DFT results

[TM] Mo2SnSe6 (Cm, No. 8): density of states within about 0.2 eV of the Fermi level = 0.304 states/eV per atom